Simulation summary

orthorhombic Se4 Si1 Zr1 [Cmc21] by r²SCAN+rVV10 -> formation energy per atom -0.9 eV atom⁻¹
cubic Cu1 Mn1 Ti2 [Fm-3m] by r²SCAN -> formation energy per atom -0.1 eV atom⁻¹